DFT results

DFT (r2SCAN) run on hexagonal Hf3PdAl3Si2 (P-62m) finished: imaginary part of the interband dielectric function at 3 eV = 17, imaginary part of the interband dielectric function at 5 eV = 11
DFT (r2SCAN) run on tetragonal SrPt2InGe (P4/nmm) finished: imaginary part of the interband dielectric function at 3 eV = 7.4, imaginary part of the interband dielectric function at 5 eV = 5.7
DFT (r2SCAN) run on orthorhombic BaPd2GaAl2 (Cmcm) finished: imaginary part of the interband dielectric function at 0.5 eV = 70, imaginary part of the interband dielectric function at 0.75 eV = 44, imaginary part of the interband dielectric function at 1 eV = 29, imaginary part of the interband dielectric function at 1.25 eV = 23, imaginary part of the interband dielectric function at 1.5 eV = 19, imaginary part of the interband dielectric function at 2 eV = 19
DFT (r2SCAN) run on hexagonal ZrCu2Zn9 (P6/mmm) finished: imaginary part of the interband dielectric function at 0.5 eV = 87, imaginary part of the interband dielectric function at 0.75 eV = 48, imaginary part of the interband dielectric function at 1 eV = 36, imaginary part of the interband dielectric function at 1.25 eV = 37, imaginary part of the interband dielectric function at 1.5 eV = 30, imaginary part of the interband dielectric function at 2 eV = 37
DFT (r2SCAN) run on ScHf3Zr3 (P63/m) finished: imaginary part of the interband dielectric function at 3 eV = 17, imaginary part of the interband dielectric function at 5 eV = 6.5
r2SCAN+rVV10 run on monoclinic NaTa2Te4 (C2/m) finished: imaginary part of the interband dielectric function at 0.5 eV = 8.7, imaginary part of the interband dielectric function at 0.75 eV = 15, imaginary part of the interband dielectric function at 1 eV = 14, imaginary part of the interband dielectric function at 1.25 eV = 6.8, imaginary part of the interband dielectric function at 1.5 eV = 7.1, imaginary part of the interband dielectric function at 2 eV = 7.2
DFT (r2SCAN) run on PtAg2Au6 (C2/m) finished: imaginary part of the interband dielectric function at 3 eV = 8.3, imaginary part of the interband dielectric function at 5 eV = 4.9
DFT (r2SCAN) run on trigonal ordered Ba0.75Sr0.25Mg2 (P3m1) finished: imaginary part of the interband dielectric function at 3 eV = 6.4, imaginary part of the interband dielectric function at 5 eV = 1.8